Computed values

HISS gives a-InGaZnO4 (cooled at 270 K/ps) with interstitial H (EF at CBM, ½H2 as reference state, 168-atom structure no. 8) (remark: a learned potential made the glass; not checked against measurements) a defect formation energy at the lowest-energy site, q = +1 of -0.57 eV and a defect formation energy at the lowest-energy site (q = -1, only the hydride counted for q = -1) of 0.38 eV.
transition-state theory on optB88-vdW//r²SCAN+rVV10 predicts that the reaction Si-H* + B2H6 → Si-B2H5* + H2 on Si(100)-(2×1) with H-Si-Si-H surface dimers (one H per dimer atom) (1.18 nm² surface unit cell, gas-phase pressure of 10 Pa) (remark: r2SCAN+rVV10 missed its lab check on sticking probabilities; a lower path may exist; other bonds change too) has a log10(net TOF / s⁻¹) at 150 °C, without competing reactions of -12.3, a log10(net TOF / s⁻¹) at 250 °C, without competing reactions of -9.5, a log10(net TOF / s⁻¹) at 350 °C, without competing reactions of -7.6 and a log10(net TOF / s⁻¹) at 450 °C, without competing reactions of -6.1.
ωB97X-D3(BJ) gives the transition state of the gas-phase ligand exchange MoH2Cp2 + SiH3N(CH3)2 → MoH(N(CH3)2)Cp2 + SiH4 (along the singlet reaction coordinate) an interatomic distance R(Mo-H) of the cleaving bond of 2.29 angstrom, a MBO(Mo–H) for the breaking bond of 0.28, an interatomic distance R(Si-N) of the cleaving bond of 1.86 angstrom, a MBO(Si–N) for the breaking bond of 0.70, a forming Mo–N bond length of 2.71 angstrom and a Mayer bond order of the incipient Mo···N bond of 0.22.
r2SCAN meta-GGA gives a Ga atom (neighbours O at 1.83, 1.93, 1.95 and 2.01 Å; H at 1.81 Å; nearest metal Zn at 2.89 Å; 1.81 Å from the defect) at an O vacancy holding two H (charge +2; as one H on metal and a hydroxyl; the missing O was bonded to 2 In and 1 Ga; nearest metals Ga at 1.9 Å, In at 2.1 Å, In at 2.2 Å, Ga at 3.2 Å and Ga at 3.2 Å) in amorphous InGaZnO_x (In/Ga/Zn molar ratio 1/3/2) (remark: such values missed their lab check; a learned potential made the glass) a ⁷¹Ga quadrupolar coupling constant C_Q of 7.3 MHz and an EFG asymmetry parameter η of 0.69.
transition-state theory on r²SCAN+rVV10 predicts that AlCl3 adsorbed on a full inhibitor layer of (dimethylamino)trimethylsilane (bound by SiMe3(NMe2) + H* → SiC3H9* + C2H7N; 2.8 per nm²), less one molecule per cell, on a-SiO2 with a surface OH coverage of 4.1 per nm² (1.45 nm² surface unit cell, gas-phase pressure of 10 Pa) (remark: not checked against measurements; one patch of a glass that a learned potential made; the slab has a lower form; with estimated vibrations) has a lg θeq for molecular adsorption at 250 °C, with no reactions considered of -0.1.
r²SCAN+rVV10 gives a free-standing (011) film of 12 cation layers cut from polar orthorhombic (Pca21) ZrO2 (polar axis c, with 3 H2O taken up on each face and 1 × (H⁺ taken off on the positive face and H⁺ added on the negative face) per 38 Å² cell) (remark: not checked against measurements) a percentage change from bulk in the separation of cation layers 1 and 2 (labelled from the positively polarised face) of -6.8 %, a percentage change from bulk in the separation of cation layers 2 and 3 (labelled from the positively polarised face) of 3.1 %, a percentage change from bulk in the separation of cation layers 3 and 4 (labelled from the positively polarised face) of -1.0 %, a percentage change from bulk in the separation of cation layers 4 and 5 (labelled from the positively polarised face) of 0.3 %, a percentage change from bulk in the separation of cation layers 5 and 6 (labelled from the positively polarised face) of -0.3 % and a percentage change from bulk in the separation of cation layers 6 and 7 (labelled from the positively polarised face) of 0.1 %.
PBE0-D3(BJ) predicts that the gas-phase reaction PH2(NEt2) → PH2(NHEt) + C2H4 (remark: not checked against measurements) has a reaction enthalpy at 298 K of 85.7 kJ/mol and a reaction entropy at 298 K and 1 bar of 165 J/(mol K).
transition-state theory on r²SCAN+rVV10 gives the reaction [C4H10N]* + MoCl5 → Cl* + [C4H10N]MoCl4 at a full inhibitor layer of butylamine (bound by BuNH2 → C4H10N* + ½ H2; 6.1 per nm²) on W (110), bare (1.48 nm² surface unit cell, gas-phase pressure of 10 Pa) (remark: not checked against measurements; each molecule is taken to wait as the bound ion; from a constrained structure, not a true saddle; other bonds change too; the top may be a constrained point on the way into the layer; with estimated vibrations) a log10 of the back-reaction rate constant in s⁻¹ at 400 °C of 6.3.
a collision-limit estimate on PBE0-D3(BJ) predicts that the gas-phase reaction SnH2(NH2Me) → SnH2 + MeNH2 (remark: not checked against measurements) has a common logarithm of an upper bound on the high-pressure-limit rate constant in s⁻¹ at 200 °C of 6.1, a common logarithm of an upper bound on the high-pressure-limit rate constant in s⁻¹ at 300 °C of 8.0 and a common logarithm of an upper bound on the high-pressure-limit rate constant in s⁻¹ at 400 °C of 9.3.
DFT (PBEsol) gives randomly distributed B interstitials in Rh (Fm-3m, No. 225) (12.0 defects per 100 lattice sites) an electronic density of states at the Fermi energy, N(EF) of 1.4 states/(eV atom).
optB88-vdW//rev-vdW-DF2 gives the reaction AlCpCl2* → AlCpCl* + Cl* on Al-terminated Al3Ti(110) (remark: this method puts whole depositions too far uphill) a reaction energy at infinite separation of the adsorbed species of 0.20 eV.
r²SCAN+rVV10 gives anatase TiO2 with 2 Ga for Ti and 1 W for Ti in 8 formula units (lowest arrangement found, stress-free) (remark: this method missed its lab check; these methods wrongly put other TiO2 phases below rutile) a total energy referenced to the rutile polymorph of 39.2 meV per formula unit.
r2SCAN meta-GGA predicts that an O atom (of a hydroxyl; neighbours Zn at 2.03 Å (which has 5 O), In at 2.10 Å (5 O), Zn at 2.32 Å (6 O); H at 0.990 Å; 0.99 Å from the defect) at an O vacancy holding two H (charge +2; as one H on metal and a hydroxyl; the missing O was bonded to 3 In and 1 Ga; nearest metals Ga at 1.8 Å, In at 2.3 Å, In at 2.5 Å, In at 2.5 Å and Ga at 3.6 Å) in amorphous InGaZnO_x (In/Ga/Zn molar ratio 2/1/2) (remark: not checked against measurements; a learned potential made the glass; without the cell's charged background, about 0.2 eV higher per unit of positive charge; with the core hole its sign may differ) has an O 1s binding energy shift without final-state effects, relative to the O average in the defect-free film of 0.88 eV and an initial-state O 1s core-level binding energy shift relative to the same atom in the defect-free structure of 1.38 eV.
transition-state theory on rev-vdW-DF2//r²SCAN+rVV10 gives the reaction MoCl5 → MoCl4* + Cl* at a full inhibitor layer of (dimethylamino)trimethylsilane (bound by SiMe3(NMe2) + H* → SiC3H9* + C2H7N; 2.5 per nm²) on a-HfO2 with a surface OH coverage of 6.7 per nm² (1.19 nm² surface unit cell, gas-phase pressure of 10 Pa) (remark: not checked against measurements; one patch of a glass that a learned potential made; with estimated vibrations) a lg(k/s⁻¹) for the reaction starting from the adsorbed state, 400 °C of 1.5.
rev-vdW-DF2 predicts that an ordered monolayer of the phosphonic acid C12H24F3O3P (R-PO(OH)2 → RPO3H* + H*, R = 12,12,12-trifluorododecyl, H* on a surface anion) on bare Cu2O(111) (2.15 molecules per nm², 2 per cell) (remark: this kind of calculation missed its lab check; such changes were mostly too negative; a non-stoichiometric surface may be more stable; a proton has passed between the heads, so the equation gives their average form; includes a rearrangement of the surface) has a coating-induced vacuum level shift without band bending of -0.21 eV.
B2GP-PLYP-D3(BJ)//ωB97X-D3(BJ) gives the gas-phase dissociative ionization e⁻ + RhCp(SMe2) → Rh(SMe2) + Cp⁺ + 2 e⁻ (remark: not checked against measurements; a ground state's spin is unsure) a thermochemical onset at 0 K of 11.41 eV.
HSE06 hybrid DFT predicts that N-site Pd substitutional in a freestanding hexagonal BN sheet (remark: such values missed their lab check) has a (+1/0) charge transition level above the VBM of 2.40 eV, a (+1/0) transition level referenced to vacuum of -4.17 eV, a (0/−1) charge transition level above the VBM of 4.94 eV and a (0/-1) transition level referenced to vacuum of -1.63 eV.
DD-RSH-CAM predicts that interstitial P in alpha-Al2O3 (R-3c) (remark: a lower state may be missing; not converged with the cell's size; this method missed its lab check on levels) has a ZPL position for electron capture by a center of charge +4 of 6.70 eV, a Franck–Condon shift for electron capture at charge +4 of 2.66 eV, an avg. phonon energy (e⁻ capture at q = +4) of 82 meV, a classical barrier for nonradiative electron capture in the +4 charge state of 1.53 eV, an Eem (radiative e⁻ capture, initial charge +4) of 4.04 eV and a spectral width of the emission at T = 300 K (e⁻ capture, initial q = +4) of 1.15 eV.
DD-RSH-CAM predicts that a boron atom occupying a molybdenum lattice site in 2H-MoSe2 (remark: a charge may not be stable; this method missed its lab check) has a highest thermodynamically stable charge state of 1 e and a lower end of the stable charge-state range of -2 e.
optB88-vdW on rev-vdW-DF2 geometries gives an ordered monolayer of the amine C18H39N (R-NH2 → RNH2*, R = octadecyl) on bare (110)-oriented molybdenum surface (remark: this kind of calculation missed its lab check) a surface coverage that minimizes the energy per molecule (out of 3.58, 4.09 and 4.77) of 3.58 molecules/nm².
r2SCAN meta-GGA gives self-trapped holes (a peroxide at charge +2) in amorphous Ga-Zn oxide (Ga:Zn = 1:5) (charge +2, as a peroxide ion, with O bonded to Zn at 2.01 Å, Zn at 2.07 Å, Zn at 2.33 Å, and O bonded to Ga at 1.90 Å) (remark: a learned potential made the glass; the holes would rather be in the valence band) a r(O–O) of 1.518 angstrom, a highest local vibrational mode frequency of the defect (harmonic, frozen host) of 767 cm-1 and an average Bader charge of those O atoms of -0.70 e.
r²SCAN+rVV10 with HSE06 band edges predicts that a nickel atom occupying an aluminum lattice site in aluminum antimonide (AlSb) (F-43m, No. 216) (remark: such peaks were too low in GaN; this method missed its lab check on levels) has an Eem (radiative e⁻ capture, initial charge 0) of 1.00 eV.
harmonic transition-state theory on rev-vdW-DF2 predicts that the elementary step RuO(CH3)F3* + * → RuOF3* + CH3* on Ru(0001) (remark: this method missed its lab check on barriers; further bonds break past the saddle) has a log10 kf(200 °C) in s⁻¹ of 8.3, a log10 kf(300 °C) in s⁻¹ of 9.3, a log10 kf(400 °C) in s⁻¹ of 10.0 and a log10 of the reverse rate constant in s⁻¹ at 300 °C, per site at unit coverages of 4.6.
r²SCAN+rVV10 predicts that wurtzite-type GaN with indium substituted on 8.33% of the cation sites ((0001) film, biaxial strain ε = +3%, one quasi-random cation arrangement in a Ga44In4N48 cell) has an effective coordination number of gallium of 4.0, an average bond length lav of Ga of 1.978 angstrom, an effective coordination number of indium of 4.0, an average bond length lav of In of 2.145 angstrom, an effective coordination number of nitrogen of 3.9 and an average bond length lav of N of 1.986 angstrom.